DFT results

* non-crystalline HfO2 carrying 6.7 OH per nm² of surface, N atom (in C11H24HfN3; bonded to 2 C and Hf; one of 2 alike) of reacted HfCp(NMe2)3 (split into C9H17HfN2 (on O) and C2H7N (with H from the slab, with no bond to the surface)), θ = 0.84 nm⁻²: r2SCAN+rVV10 (remark: one small patch, and a learned potential made the glass; other products may be lower) bond length N-C 1.45 Å, bond length N-Hf 2.09 Å, height above the adsorbate-free surface's top heavy atom 1.5 Å